Computed values

Calculations on Pt<sub>5</sub>PdTe<sub>9</sub>S<sub>3</sub> in Cm with BEEF-vdW (remark: doubtful: it includes the strain energy of another functional's geometry) yield an energy of mixing from Pt5PdS12 and Pt5PdTe12 in the C2/m structure of 37.00 meV/atom.